Computed values

LaNiGe$_{3}$ [I4mm, no. 107] by DFT-r2SCAN -> formation energy -0.64 eV/atom
YNb$_{2}$O$_{5}$N [Pnma, no. 62] by DFT-r2SCAN -> formation energy -2.89 eV/atom
SnF$_{3}$ [Fm$\bar{3}$m, no. 225] by DFT-r2SCAN -> formation energy -2.57 eV/atom
Li4Ni3Sn3Sb2O16 [Cm] by r²SCAN+U -> formation energy -1.82 eV/atom
FeCo$_{3}$ [P$\bar{6}$m2, no. 187] by revTPSS -> formation energy 0.06 eV/atom
Er$_{2}$CoAl$_{3}$ [P6$_{3}$/mmc, no. 194] by DFT-r2SCAN -> formation energy -0.51 eV/atom
ZrTi$_{2}$Al$_{5}$ [I4/mmm, no. 139] by DFT-r2SCAN -> formation energy -0.51 eV/atom
CaH$_{4}$P$_{2}$O$_{8}$ [P$\bar{1}$, no. 2] by DFT-r2SCAN -> formation energy -2.08 eV/atom [experiment: formation enthalpy = -3121.3 kJ/mol, or -2.1567 eV/atom (298 K)]
calcite-type FeBO$_{3}$ by DFT-r2SCAN -> formation energy -2.12 eV/atom
Ta2VO6 [P42/mnm] by r²SCAN+U -> formation energy -3.03 eV/atom
2H-MoS$_{2}$ by r²SCAN+rVV10 -> formation energy -0.99 eV/atom [experiment: formation enthalpy = -64.96 kcal/mol]
ThPt$_{2}$ [I4/mmm, no. 139] by DFT-r2SCAN -> formation energy -1.33 eV/atom